Computed values

## YAgTi2O6 (I-42m), on the lattice of ScAgTi2O6
DFT (PBE) results
computed VBM–CBM gap: 1.46 eV

## Y2CuS4 (I4/mmm, #139), at the lattice parameters of La2CuS4
DFT (PBEsol) results
computed VBM–CBM gap: 0.00 eV